Computed values

Task: estimate the DFT-r2SCAN result for tetragonal Ti₂Ru₃AgAl₂ (I4̄m2).
Answer: mean atomic volume 14 Å^3/atom